formula; space group; theory; volume [Å^3/atom]
Pb2KBr5; No. 140; r2SCAN+rVV10; 31